Task: estimate the LAK on r2SCAN geometries result for tungsten-doped cubic SrTiO₃ (space group Pm-3m), 12.5% Ti-site substitution, 2.1×10²¹ cm⁻³ (periodic neutral impurities, r2SCAN lattice of the undoped host, spin-orbit coupling neglected) (remark: not checked against measurements).
Answer: shift of the lowest split CBM level upon doping -0.189 eV, spectral weight of the lowest level of the split conduction band edge 70 %, E(2nd-lowest split CBM level, doped) − E_CBM(undoped) 0.222 eV and CB-edge spectral weight in the 2nd-lowest split level 28 %

Q: What does LAK on r2SCAN geometries give for 1.4×10²¹ cm⁻³ Mg-doped GaAlAs₂ (P-4m2 host, Ga-site dopant fraction 12.5%) (ordered alloy, periodic dopants in charge state q = 0, undoped lattice parameters from r2SCAN, w/o SOC) (remark: not checked against measurements)?
A: The shift of the lowest split CBM level upon doping is 0.059 eV, the spectral weight of the lowest level of the split conduction band edge is 49 %, the E(2nd-lowest split CBM level, doped) − E_CBM(undoped) is 0.423 eV and the CB-edge spectral weight in the 2nd-lowest split level is 36 %.

Q: What does TASK on r2SCAN geometries give for C-doped GaSb (F-43m, 5.5×10²⁰ cm⁻³, 3.12% of Sb sites substituted) (ordered neutral dopants, r2SCAN+rVV10 lattice parameters of the pristine host, spin-orbit coupling neglected) (remark: not checked against measurements; the conduction band edge is ill-defined)?
A: The shift of the lowest split CBM level upon doping is -0.415 eV, the spectral weight of the lowest level of the split conduction band edge is 57 %, the E(2nd-lowest split CBM level, doped) − E_CBM(undoped) is 0.212 eV and the CB-edge spectral weight in the 2nd-lowest split level is 36 %.

Q: What does r²SCAN give for Mn-doped 4H-SiC (P6₃mc, 3.0×10²¹ cm⁻³, 6.25% of Si sites substituted) (periodically repeated neutral dopants, k site coordinated by 4 C, r2SCAN lattice constants of the pristine host, site symmetry 3m, no SOC) (remark: not checked against measurements; another form is close in energy, and other methods may prefer it; the conduction band edge is ill-defined)?
A: The minority-spin energy shift of the lowest split CBM component (doped minus undoped) is -0.231 eV, the share of the minority-spin CBM spectral weight carried by the lowest split level is 18 %, the ΔE_CBM (doped − undoped, 2nd-lowest sublevel, minority spin) is -0.175 eV, the spectral weight of the second-lowest minority-spin level derived from the conduction-band edge is 12 %, the doping-induced shift of the third-lowest level into which the conduction band edge splits, minority spin is -0.127 eV and the spectral weight of the third-lowest level into which the conduction band edge splits, minority spin is 31 %.

Q: What does TASK on r2SCAN geometries give for β-Ga2O3 (C2/m) with P on 8.33% of the Ga sites (3.2×10²¹ cm⁻³) (periodic array of neutral dopants, site beside 4 O, at the undoped r2SCAN lattice, site symmetry m, no spin-orbit coupling) (remark: not checked against measurements; another form is close in energy, and other methods may prefer it)?
A: The shift of the lowest split CBM level upon doping is -2.324 eV, the spectral weight of the lowest level of the split conduction band edge is 17 %, the E(2nd-lowest split CBM level, doped) − E_CBM(undoped) is 0.445 eV and the CB-edge spectral weight in the 2nd-lowest split level is 77 %.

Q: What does TASK on r2SCAN geometries give for 1.4×10²¹ cm⁻³ Zn-doped GaAlAs₂ (P-4m2 host, Ga-site dopant fraction 12.5%) (ordered alloy, periodic dopants in charge state q = 0, undoped lattice parameters from r2SCAN, w/o SOC) (remark: not checked against measurements)?
A: The shift of the lowest split CBM level upon doping is 0.082 eV, the spectral weight of the lowest level of the split conduction band edge is 50 %, the E(2nd-lowest split CBM level, doped) − E_CBM(undoped) is 0.307 eV and the CB-edge spectral weight in the 2nd-lowest split level is 45 %.

Task: estimate the TASK on r2SCAN geometries result for GaN (P63mc) at a doping level of 2.7×10²¹ cm⁻³ (6.25% substitution of Ga by Pb) (periodic neutral impurities, r2SCAN lattice of the undoped host, spin-orbit coupling neglected) (remark: not checked against measurements; its carriers are neither clearly free nor bound; the conduction band edge is ill-defined).
Answer: energy shift upon doping of the lowest majority-spin level of the split conduction band minimum -1.336 eV, spectral weight of the lowest majority-spin level of the split conduction band minimum 50 %, doping-induced shift of the second-lowest sublevel of the split conduction band edge (majority spin) 0.605 eV and spectral weight of the second-lowest level into which the conduction band edge splits, majority spin 48 %

Task: estimate the LAK on r2SCAN geometries result for BP (F-43m) with Sn on 6.25% of the B sites (2.7×10²¹ cm⁻³) (periodic array of neutral dopants, at the undoped r2SCAN lattice, no spin-orbit coupling) (remark: not checked against measurements).
Answer: shift of the lowest split CBM level upon doping -0.235 eV, spectral weight of the lowest level of the split conduction band edge 86 %, E(2nd-lowest split CBM level, doped) − E_CBM(undoped) 0.409 eV and CB-edge spectral weight in the 2nd-lowest split level 8 %